Ga₃NPAs (Cm), (001) plane strained biaxially by +1% / DFT-PBEsol / maximum distance from Ga to its first-shell neighbors: 2.445 Å / lattice strain perpendicular to the (001) planes: -0.820 %
ScInN₂ (C2/m) / DFT-PBE / calculated band gap E_g: 1.44 eV
Ba₂SeS (P4/mmm), (001) plane strained biaxially by +3.6% / DFT-PBEsol / lattice strain perpendicular to the (001) planes: -1.027 %
Ru2GeSi (Pmn21) / PET-OMat-S (machine-learned potential) / lowest zone-centre optic mode frequency (negative when imaginary): 110.7 cm^-1
Sn₂HfS₅Se (P3m1) / DFT (LDA) (remark: doubtful: it includes the strain energy of another functional's geometry) / ΔH_f: -0.86 eV atom⁻¹
PbFe2HfO6 (R32) / PET-OMat-S (machine-learned potential) / cell volume per atom: 12.0 Å3/atom
CdHgSeTe (P3m1) / PET-OMat-S (machine-learned potential) / cell volume per atom: 33.6 Å3/atom
SrZn₂Ga₂ (P4/nmm) / PW91 / electronic density of states near the Fermi level (within about 0.2 eV): 0.357 states/eV per atom
Cs₂CuSbBr₆ (P4/mmm) / revPBE (remark: doubtful) / electronic density of states near the Fermi level (within about 0.2 eV): 0.184 states/eV per atom
CuAlI₄, freestanding sheet / DFT-PBE / lattice parameter along the a axis: 4.054 Å / lattice constant b: 7.087 Å / average nearest-neighbor distance: 2.781 Å / thickness excluding van der Waals radii: 3.329 Å / min. Al–1NN distance: 2.726 Å / maximum distance from Al to its first-shell neighbors: 2.840 Å
Fe₆CoPt (P4/mmm) / PET-OMat-S (machine-learned potential) / G_H: 71.77 GPa / polycrystalline Young's modulus (Hill): 188.1 GPa / second-order elastic constant C11: 281.1 GPa / second-order elastic constant C12: 68.20 GPa / second-order elastic constant C13: 143.2 GPa / second-order elastic constant C33: 217.4 GPa
LiFeP (P4/nmm), +1.5% uniaxial strain along [001] / DFT-r2SCAN / electronic density of states near the Fermi level (within about 0.2 eV): 0.486 states/eV per atom / energy relative to the unstrained structure: 0.969 meV atom⁻¹ / applied uniaxial stress (σ > 0 for tension): 1.489 GPa